Calculated properties

Crystal & System & Functional & Remark & Quartet-state electronic energy with respect to the doublet state [eV] \\
\hline
gaseous Cr(CO)4(PF3)⁺ & doublet, cation of: tetracarbonyl(trifluorophosphine)chromium & B2GP-PLYP-D3(BJ)//ωB97X-D3(BJ) & a ground state's spin is unsure & 0.45 \\